First-principles data

crystal; symmetry; case; method; result
In₃Al₂P₃Sb₂(010); Cm; 4.2 Å film; vdW-DF2; electron affinity (EA) 3.88 eV
CoPt2Ni; R-3m; (10-10) surface, 7.7 Å film; r2SCAN meta-GGA; "near-Fermi-level density of states (DOS, window half-width ≈ 0.2 eV) 0.823 states/eV per atom; spin polarization ratio near the Fermi energy -59.59 %; maximum local spin moment 2.253 μB"